- Cd4Te3Se in I-42m, I on Te's site: a hydrogen-like model (on r²SCAN's band mass) (remark: a hydrogen-like estimate) EC − ED of the dopant (HSE06) 0.01 eV, depth of the deepest CTL from the closest band edge (HSE06 hybrid functional) 0.01 eV
- olivine-type Cd₂GeO₄, In atom occupying a Cd lattice site: a hydrogen-like model (on r²SCAN's band mass) (remark: a hydrogen-like estimate) EC − ED of the dopant (HSE06) 0.04 eV, depth of the deepest CTL from the closest band edge (HSE06 hybrid functional) 0.04 eV
- monoclinic cesium zirconium chloride (CsZr₂Cl₉) in P2/c, Nb atom occupying a Zr lattice site: the study of a defect in HSE06 (on r²SCAN+rVV10's structures) EC − ED of the dopant (HSE06) 2.45 eV, defect acceptor charge transition level (CTL) relative to EV from the HSE06 hybrid functional 4.25 eV, depth of the deepest CTL from the closest band edge (HSE06 hybrid functional) 2.28 eV
- orthorhombic Zn₃(AsO₄)(BO₃) in Pna2₁, F atom occupying an O lattice site: the study of a defect in HSE06 (on r²SCAN's structures) EC − ED of the dopant (HSE06) 1.12 eV, defect acceptor charge transition level (CTL) relative to EV from the HSE06 hybrid functional 3.28 eV, depth of the deepest CTL from the closest band edge (HSE06 hybrid functional) 1.12 eV
- monoclinic sodium vanadium oxide (NaV₃O₈) in P2₁/m, F atom occupying an O lattice site: the study of a defect in HSE06 (on r²SCAN's structures) EC − ED of the dopant (HSE06) 1.15 eV, depth of the deepest CTL from the closest band edge (HSE06 hybrid functional) 1.15 eV
- monoclinic LaSbO₄ in P2₁/c, Te atom occupying a Sb lattice site: the study of a defect in HSE06 (with r²SCAN+rVV10's lattice and size correction) EC − ED of the dopant (HSE06) 1.45 eV, defect acceptor charge transition level (CTL) relative to EV from the HSE06 hybrid functional 2.74 eV, depth of the deepest CTL from the closest band edge (HSE06 hybrid functional) 1.45 eV